FeRhCoSi (F-43m), +2% [001] uniaxial strain
functional: PBEsol
density of states within about 0.2 eV of the Fermi level: 1.246 states/eV per atom
mean Fermi velocity: 2.193 10⁵ m/s
spin polarisation near the Fermi level: -65.79 %
largest spin moment on one atom: 2.823 μB
energy relative to the unstrained cell: -2.945 meV/atom
uniaxial stress, positive in tension: -2.891 GPa

VTa2Nb2 (C2/m)
functional: LDA
density of states within about 0.2 eV of the Fermi level: 1.554 states/eV per atom